| Formula | Space group | System | Method | Result | experiment |
|---|---|---|---|---|---|
| strontium bismuth niobium selenide (Sr2BiNbSe6) | P4/mmm, No. 123 | - | MACE-MPA-0 (machine-learned potential) | minimum optical phonon frequency ω_min at the Γ point (imaginary modes negative) -136.7 1/cm | - |
| Ta3Mo2 | Fmmm | - | SevenNet-l3i5 (machine-learned potential) | minimum optical phonon frequency ω_min at the Γ point (imaginary modes negative) 50.02 1/cm | - |
| Al4 As1 P3 | Cm, No. 8 | - | DFT (PBEsol) | minimum optical phonon frequency ω_min at the Γ point (imaginary modes negative) 86.52 1/cm; average high-frequency dielectric constant 8.600 | - |
| C4 Si1 Ti3 | P-43m, No. 215 | - | PET-OMat-S (machine-learned potential) | minimum optical phonon frequency ω_min at the Γ point (imaginary modes negative) 210.8 1/cm | - |
| zirconium tungsten platinum silicide (Zr2WPtSi4) | Pm, No. 6 | - | PET-OMat-S (machine-learned potential) | minimum optical phonon frequency ω_min at the Γ point (imaginary modes negative) 89.60 1/cm | - |
| scandium indium gallium nitride (ScIn2GaN4) | P3m1, No. 156 | - | DFT (PBEsol) | minimum optical phonon frequency ω_min at the Γ point (imaginary modes negative) 64.85 1/cm | - |
| Ga3 In1 S2 Se2 | P3m1, No. 156 | under uniaxial strain of +3% in the [1-100] direction, other dimensions fixed | MACE-MPA-0+D3(BJ) (machine-learned potential) | minimum optical phonon frequency ω_min at the Γ point (imaginary modes negative) 23.85 1/cm | - |
| barium titanium tin oxide (Ba2TiSnO6) | Fm-3m, No. 225 | ε_biax = +1.2% in the (001) plane | PET-OMat-S (machine-learned potential) | minimum optical phonon frequency ω_min at the Γ point (imaginary modes negative) 113.0 1/cm | - |
| indium phosphide (InP) | - | ε_biax = +2% in the (001) plane | GFN1-xTB (tight binding) | minimum optical phonon frequency ω_min at the Γ point (imaginary modes negative) 322.2 1/cm | - |
| cobalt tin silicide (Co3Sn3Si) | Cm, No. 8 | - | PET-OMat-S (machine-learned potential) | minimum optical phonon frequency ω_min at the Γ point (imaginary modes negative) 84.90 1/cm | - |
| BiTeBr | Pnma | - | CHGNet 0.3.0+D3(BJ) (machine-learned potential) | minimum optical phonon frequency ω_min at the Γ point (imaginary modes negative) 16.91 1/cm | - |
| HfNb3N4 | P-6m2 | - | MACE-MPA-0 (machine-learned potential) | minimum optical phonon frequency ω_min at the Γ point (imaginary modes negative) 109.3 1/cm | - |
| ruthenium palladium platinum silicide (RuPd2Pt3Si3) | Amm2, No. 38 | - | PET-OMat-S (machine-learned potential) | minimum optical phonon frequency ω_min at the Γ point (imaginary modes negative) 63.55 1/cm | - |
| zirconium disulfide (ZrS2) | P-3m1, No. 164 | - | PBE+D3(BJ) | minimum optical phonon frequency ω_min at the Γ point (imaginary modes negative) 156.9 1/cm; average high-frequency dielectric constant 10.12 | electronic permittivity = 9.23 (CdI2 type, in the basal plane, 298 K, infrared reflectance) |
| Ge1 Si1 | R-3m, No. 166 | [11-20] axis strained uniaxially by +1% | Tersoff (force field) | minimum optical phonon frequency ω_min at the Γ point (imaginary modes negative) 141.1 1/cm | - |
| zirconium vanadium iridium silicide (ZrVIrSi2) | I-4m2, No. 119 | - | SevenNet-0 (machine-learned potential) | minimum optical phonon frequency ω_min at the Γ point (imaginary modes negative) 99.55 1/cm | - |
| YScSn intermetallic | I4/mmm, No. 139 | - | PET-OMat-S (machine-learned potential) | minimum optical phonon frequency ω_min at the Γ point (imaginary modes negative) 76.21 1/cm | - |
| Pt2CoNi intermetallic | I-4m2, No. 119 | - | PET-OMat-S (machine-learned potential) | minimum optical phonon frequency ω_min at the Γ point (imaginary modes negative) 128.4 1/cm | - |
| HgMgSeTe | R3m | - | MACE-MPA-0 (machine-learned potential) | minimum optical phonon frequency ω_min at the Γ point (imaginary modes negative) 38.48 1/cm | - |
| LaScAl2O6 | R32 | - | SevenNet-l3i5 (machine-learned potential) | minimum optical phonon frequency ω_min at the Γ point (imaginary modes negative) -198.0 1/cm | - |
| marcasite-type RuAs2 | Pnnm | +0.75% uniaxial strain along [010] | r2SCAN meta-GGA | minimum optical phonon frequency ω_min at the Γ point (imaginary modes negative) 134.3 1/cm | - |
| N1 Nb1 O5 | P4/nmm, No. 129 | - | MACE-MPA-0 (machine-learned potential) | minimum optical phonon frequency ω_min at the Γ point (imaginary modes negative) -126.7 1/cm | - |
| Br3 Cl3 Mo1 Na2 | R3m, No. 160 | - | PET-OMat-S (machine-learned potential) | minimum optical phonon frequency ω_min at the Γ point (imaginary modes negative) -52.73 1/cm | - |
| lead tin titanium oxide (Pb2SnTiO6) | P4mm, No. 99 | - | MACE-MPA-0 (machine-learned potential) | minimum optical phonon frequency ω_min at the Γ point (imaginary modes negative) 26.05 1/cm | - |
| tin zirconium oxide (SnZrO3) | R3m, No. 160 | ε_biax = +0.5% in the (0001) plane | DFT (PBEsol) | minimum optical phonon frequency ω_min at the Γ point (imaginary modes negative) 135.1 1/cm; average high-frequency dielectric constant 5.989; directionally averaged long-wavelength refractive index 2.447; birefringence Δn (n_e − n_o) -0.105 | - |
| As1 Ga3 P1 Sb1 | P3m1, No. 156 | lattice parameters set to In3PAsSb values | DFT (PBEsol) | minimum optical phonon frequency ω_min at the Γ point (imaginary modes negative) 51.67 1/cm | - |
| NbMo3 intermetallic | Cmmm, No. 65 | - | WC | minimum optical phonon frequency ω_min at the Γ point (imaginary modes negative) 107.5 1/cm | - |
| ZrNCl | - | sheet, -1.2% biaxial strain in its plane | DFT (PBEsol) | minimum optical phonon frequency ω_min at the Γ point (imaginary modes negative) 66.11 1/cm | - |
| magnesium copper oxide (Mg2CuO3) | Immm, No. 71 | - | MACE-MPA-0 (machine-learned potential) | minimum optical phonon frequency ω_min at the Γ point (imaginary modes negative) -188.1 1/cm | - |
| ZrTiCo2Bi2 intermetallic | P-4m2, No. 115 | - | r2SCAN meta-GGA | minimum optical phonon frequency ω_min at the Γ point (imaginary modes negative) 72.28 1/cm | - |
| anti-Ruddlesden-Popper Sr4Sb2O | I4/mmm | - | DFT (PBEsol) | minimum optical phonon frequency ω_min at the Γ point (imaginary modes negative) -39.22 1/cm | - |
| Ga2AlP3 | P3m1 | - | DFT (PBEsol) | minimum optical phonon frequency ω_min at the Γ point (imaginary modes negative) 50.70 1/cm | - |